At the optB88-vdW//rev-vdW-DF2 level, MoH2Cp2 adsorbed on Mo(110) (remark: the same calculation in rev-vdW-DF2 missed its lab check; some starts fell apart, so it may be short-lived) shows a chemisorption or physisorption energy (negative if bound) of -2.84 eV and a formation energy (reference species: Mo(s), CH4(g), H2(g)) of 8.94 eV.

According to ωB97M-V//ωB97X-D3(BJ), CF3CH2OH⁺ → CH2OH⁺ + CF3 (gas phase) (parent molecule: 2,2,2-trifluoroethanol) (remark: not checked against measurements) has an energy of dissociation at 0 K of 0.64 eV.

According to optB88-vdW//rev-vdW-DF2, the reaction Ni(CH2CHCH2)(Cp)* → Ni(CH2CHCH2)* + (Cp)* on Si-terminated NiSi2(111) (remark: the same calculation in rev-vdW-DF2 missed its lab check; DFT didn't follow the whole path) has a forward activation barrier from the adsorbed reactant of 0.40 eV and a transition-state level on the energy profile, with the gas-phase reactant as zero of -1.44 eV.

According to rev-vdW-DF2, CH3CCH adsorbed on Al/Ir-terminated IrAl(110) (remark: this method missed its lab check) has a chemisorption or physisorption energy (negative if bound) of -2.69 eV and a formation energy relative to CH4(g) and H2(g) of 2.15 eV.

According to transition-state theory on optB88-vdW//r2SCAN+rVV10, bis(cyclopentadienyl)dihydridomolybdenum adsorbed on a full inhibitor layer of aniline (bound by aniline → C6H6N* + ½ H2; 2.0 per nm²) on bare W(110) (1.48 nm² cell) (remark: not checked against measurements; with estimated vibrations) has an Arrhenius activation energy for molecular desorption (250 °C) of 1.35 eV, a log10 of the rate coefficient for molecular desorption in s⁻¹ at 150 °C of 1.8, a log10 of the rate coefficient for molecular desorption in s⁻¹ at 250 °C of 4.9 and a log10 of the rate coefficient for molecular desorption in s⁻¹ at 350 °C of 7.0.

According to transition-state theory on CCSD(T)//PBE0-D3(BJ), the gas-phase reaction GeH3(tBu) → GeH4 + Me2C=CH2 (remark: not checked against measurements) has a log10 k∞ (s⁻¹) at 200 °C of -31.3, a log10 k∞ (s⁻¹) at 300 °C of -23.4 and a log10 k∞ (s⁻¹) at 400 °C of -17.9.

At the ωB97M-V//ωB97X-D3(BJ) level, the gas-phase dissociation tmeda⁺ → (CH3)2NCH2CH2N(CH2)CH3 + H⁺ (parent molecule: tetramethylethylenediamine) (remark: not checked against measurements) shows an energy of dissociation at 0 K of 10.11 eV.

At the r2SCAN ΔSCF level, an interstitial K atom paired with C at the Si position in α-quartz SiO2 (charge +1, atom: K with 8 O at 2.39 to 3.21 Å, 1 C at 2.95 Å and 3 Si at 3.02 to 3.05 Å, part of the defect) (remark: such values missed their lab check, which had only other elements) shows a ΔEB(K 2p) relative to K_i (q = +1) of -0.15 eV, an initial-state K 2p binding-energy shift with respect to the K interstitial with charge +1 of -0.14 eV and a core-hole screening contribution to the K 2p binding-energy shift with respect to the potassium interstitial with charge +1 of -0.01 eV.

At the PBE0-D3(BJ) on r2SCAN+rVV10 geometries level, one N2 molecule in a-AlN (lowest-energy site in one cell, centered 2.49 Å from the nearest atom of the pristine glass, shortest contact N–Al 2.07 Å) (remark: not checked against measurements; a learned potential made the glass; for the intact gas, which may also react with the glass; the gas is partly an ion, which semilocal DFT favours) shows an E(host + dissolved gas) − E(host) − E(free gas) of 1.52 eV.

According to HSE06 (partly with r2SCAN force constants) + T-matrix and Boltzmann transport, Ge at the B position in cubic BP (q = +1, defect density 1×10²⁰ cm⁻³, without phonon-carrier scattering) (remark: the same calculation in r2SCAN missed its lab check on dopants that give free carriers; from a small supercell, whose images affect the defect strongly) has a phonon thermal conductivity at 200 K of 290 W/mK, a phonon thermal conductivity at 400 K of 141 W/mK and a phonon thermal conductivity at 600 K of 99.5 W/mK.

According to ωB97M-V//ωB97X-D3(BJ), the gas-phase reaction HfI4 + Si(OH)(OSiH3)3 → Hf(OH)I3 + SiI(OSiH3)3 (second reactant: a molecular model of a lone silanol; surface modeled: silica) (remark: not checked against measurements; the saddle lies below the separated products; another of the model's groups binds in the highest saddle, which may lie too low) has an activation enthalpy at 298 K relative to the separated reactants on the singlet surface of 11.4 kJ mol⁻¹.

According to r2SCAN+rVV10, Hf interstitial within a freestanding 1T-HfSe2 monolayer (remark: such values missed their lab check) has an ε(+1/+2) − Ev of 0.55 eV, an Ec − ε(+1/+2) of 0.40 eV and a (+2/+1) charge transition level relative to the vacuum level of -5.34 eV.

At the transition-state theory on optB88-vdW//r2SCAN+rVV10 level, the reaction Mo(PhEt)2 → C16H19Mo* + H* (by C-H scission; Mo(PhEt)2 = bis(ethylbenzene)molybdenum) on bare Ru(0001) (1.01 nm² cell, gas at 10 Pa) (remark: r2SCAN+rVV10 missed its lab check on sticking probabilities; crowded by its periodic images) shows a log kb (base 10, backward reaction, s⁻¹) at 250 °C of 6.7.

According to r2SCAN meta-GGA, P21/c monoclinic Hf0.5Zr0.5O2 with cation-site Nb (6.25%) and anion-site N (3.12%) (zero pressure, one Hf15Zr15Nb2O62N2 SQS) (remark: not checked against measurements) has a pseudocubic short-axis length of 5.127 angstrom, a pseudocubic lattice parameter bpc, with apc ≤ bpc ≤ cpc of 5.188 angstrom and a largest pseudocubic lattice parameter of 5.319 angstrom.

According to HSE06 hybrid DFT, substitutional N at the O site in amorphous InGaZnO4 (O site originally coordinated by two Ga at 1.83 and 1.85 Å and one Zn at 1.96 Å) (remark: a learned potential made the glass; not checked against measurements, and a related check on crystals missed; a single hole may be bound too weakly; one site in one model) has a correlation energy U of 0.81 eV.

At the optB88-vdW//r2SCAN+rVV10 level, the reaction [C5H9O2]* + MoO2Cl2 → Cl* + [C5H9O2]MoO2Cl* at a full inhibitor layer of pivalic acid (bound by tBuCOOH → C5H9O2* + ½ H2; 3.9 per nm²), less one molecule per cell, on bare TiN(100) (1.78 nm² cell) (remark: not checked against measurements; a higher saddle may lie on the way; an unconfirmed saddle; other bonds change too; the adsorbed precursor is ionized, so this holds only at about one per cell) shows an energy barrier with respect to the adsorbed state of 2.19 eV.

According to rev-vdW-DF2, SiBr2* on Si-terminated t-MoSi2(112) (remark: this method missed its lab check on binding energies) has a Gibbs adsorption energy within the harmonic approximation at 200 °C and 10 Pa of -0.86 eV, a Gibbs adsorption energy within the harmonic approximation at 300 °C and 10 Pa of -0.60 eV and a Gibbs adsorption energy within the harmonic approximation at 400 °C and 10 Pa of -0.33 eV.

At the HSE06 hybrid DFT level, free-standing 2H-MoSe2 monolayer with Cl at the Se site (remark: not checked against measurements) shows a ΔHf(q = 0) vs Cl2 gas and solid Se of 1.04 eV.

According to DD-PBE0 on HSE06 geometries, interstitial Si paired with a Sb substitutional in diamond cubic Si (charge 0, spin 1/2, about Cs symmetry, nucleus: Si with 4 Si at 2.32 to 2.37 Å, 5.08 Å from the atom with the most spin, mean of 2 alike) (remark: the isotropic part lacks core polarization) has an isotropic hyperfine constant a(²⁹Si) of -41.9 MHz and a ²⁹Si anisotropic hyperfine parameter b (with A∥ = a + 2b) of -3.20 MHz.

At the scalar-relativistic r2SCAN level, the zirconium–lanthanum neutral-atom pair in isolation (lowest-energy state found, with respect to the isolated atoms) (remark: not checked against measurements; r2SCAN's free Zr atom has a configuration that isn't the lowest in CCSD(T); r2SCAN's free La atom has a configuration that isn't the lowest in CCSD(T)) shows an energy relative to the separated atoms at R = 1.1 Å of 174.0 eV, an energy relative to the separated atoms at R = 1.2 Å of 115.2 eV, an energy relative to the separated atoms at R = 1.3 Å of 76.29 eV, an energy relative to the separated atoms at R = 1.4 Å of 49.55 eV, an energy relative to the separated atoms at R = 1.5 Å of 31.79 eV and an energy relative to the separated atoms at R = 1.6 Å of 19.76 eV.

According to HSE06 on r2SCAN geometries, an O atom (bonded to 1 In and 2 Ga; 2.79 Å from the defect) at interstitial H (charge -1; as a hydroxyl; nearest metals Ga at 2.5 Å, In at 2.6 Å, Ga at 2.7 Å, In at 2.7 Å and In at 3.5 Å) in amorphous In-Ga oxide (In:Ga = 1:2) (remark: such values missed their lab check; a learned potential made the glass; metals trap two of the electrons, and in HSE06 such forms are almost never as stable as charge +1; includes a lasting rearrangement of the glass) has a ¹⁷O quadrupolar coupling constant C_Q of 5.64 MHz.

According to r2SCAN+rVV10, a full inhibitor layer of pentanenitrile (bound by BuCN + H* → C5H10N*) on a-Al2O3 (7.2 OH/nm²) (1.11 nm² slab cell, inhibitor loading 4.5 molecules/nm²) (remark: one patch of a glass that a learned potential made; sensitive to the site; some protons have moved; the slab has a lower form; this layer may not form) has a vdW surface coverage fraction of 0.96, a D_max of the openings in the layer of 1.0 angstrom and an average layer height above the surface, taken at the molecules' uppermost atoms of 5.7 angstrom.

According to r2SCAN+rVV10, polar orthorhombic (Pca21) ZrO2 with Sc on 6.25% of the cation sites and F on 3.12% of the anion sites (stress-free, one quasi-random Zr30Sc2O62F2 cell) (remark: not checked against measurements) has a computed band gap (counting any defect levels) of 4.40 eV.

At the PBE0-D3(BJ)//ωB97X-D3(BJ) level, the reaction TaO2(OH)(g) + e⁻ → TaO2⁺(g) + OH⁻(g) + e⁻ (remark: not checked against measurements) shows a thermochemical threshold at 0 K of 11.94 eV.

At the RPBE//rev-vdW-DF2 level, MoOCl3* on Si-terminated Mo5Si3(110) (remark: the same calculation in rev-vdW-DF2 missed its lab check; a bond is so stretched that an adsorbate may be little more than its pieces) shows a chemisorption or physisorption energy (negative if bound) of -1.63 eV and a reaction energy to form it from solid molybdenum and gaseous HCl, H2O and H2 of -2.27 eV.

At the rev-vdW-DF2 level, SiH2F2(ads) → SiH2F(ads) + F(ads) on NiSi(111) with mixed Ni/Si termination (remark: not checked against measurements) shows a reaction energy at infinite separation of the adsorbed species of -0.99 eV.

At the r2SCAN meta-GGA level, Hf on Si's site next to Mg on Si's site in β-Si3N4 (space group P63/m) (charge -1, C1 but nearly Cs symmetry) shows an interatomic distance d_Mg–N from the defect Mg, averaged over 3 adjacent N atoms of 1.917 angstrom and a net μ_spin of 1 μB.

According to ωB97M-V//r2SCAN+rVV10, the reaction Ni(SMe2)* + 2 Cl* → Ni vacancy + NiCl2(SMe2)(g) at a top Ni atom (originally bonded to 5 Cl) on NiCl2(10-14) (1.44 nm² supercell) (remark: not checked against measurements) has an energy required for desorption of the etch product of 3.47 eV.

According to r2SCAN meta-GGA, a Pt atom (bonded to 1 O at 2.00 Å and 9 Pt at 2.72 to 2.86 Å; in the electrode's outer plane) in a stack of Pt/a-SiO2/Pt junction with (111)-oriented electrodes (remark: one small model of the interface; the stack has a lower, rebuilt form) has a Bader charge on Pt in the ground state of 0.25 e.

According to RPBE on rescaled rev-vdW-DF2 geometries, C in place of one Al atom in the top plane of the Al-terminated γ-TiAl(110) surface (indices of the four-atom cell, C relaxes off the site) (remark: the same calculation in rev-vdW-DF2 missed its lab check on pure metals) has a reaction energy for C substitution on the Al site, consuming CH4(g) and producing 2 H2(g) and Al(s) of 2.65 eV and a segregation energy ΔE_seg referenced to a like site 5.5 Å beneath the surface (negative values favour this site) of -0.73 eV.

At the ωB97M-V//ωB97X-D3(BJ) level, the gas-phase dissociative ionization e⁻ + GeHEt2 → GeHEt + C2H5⁺ + 2 e⁻ (remark: not checked against measurements) shows a thermochemical threshold at 0 K of 9.89 eV.

At the r2SCAN + SOC + a Boltzmann size-effect model level, OsAl (space group Pm-3m) (averaged over orientations, single crystal with fully diffuse surfaces) (remark: not checked against measurements; its bulk resistivity comes from a calculation that missed its lab check) shows a resistivity of a 5 nm wide square wire at 295 K of 19.8 micro-ohm cm, a resistivity of a 10 nm wide square wire at 295 K of 13.6 micro-ohm cm, a resistivity of a 20 nm wide square wire at 295 K of 10.5 micro-ohm cm and a resistivity of a 50 nm wide square wire at 295 K of 8.79 micro-ohm cm.